DFT results

According to r2SCAN+D3(BJ), BiSn2In2Sb [P-4m2, No. 115] (remark: doubtful: it includes the strain energy of another functional's geometry) has an alloy formation enthalpy from the F-43m parent compounds InSnBi and InSnSb of -1.695 meV per atom.